formula, case, theory, remark, "log₁₀ of the net reaction rate per surface site (s⁻¹) at 150 °C, side reactions ignored", "log₁₀ of the net reaction rate per surface site (s⁻¹) at 250 °C, side reactions ignored", "log₁₀ of the net reaction rate per surface site (s⁻¹) at 350 °C, side reactions ignored"
amorphous SiO2 with 4.1×10¹⁴ OH/cm², "reaction [C4H10O2Si]H* + HfCp(NMe2)3 → [C4H10O2Si]Hf(C5H5)(NMe2)2* + HNMe2 (HfCp(NMe2)3 = (cyclopentadienyl)tris(dimethylamido)hafnium) at a full inhibitor layer of butyltrihydroxysilane (bound by Si(nBu)(OH)3 + H* → SiC4H11O2* + H2O; 2.8 per nm²), less one molecule per cell,, 1.45 nm² periodic slab, gas held at 10 Pa", transition-state theory on ωB97M-V//r2SCAN+rVV10, not checked against measurements; one patch of a glass that a learned potential made; the slab has a lower form; with estimated vibrations, 4.1, 4.1, 4.0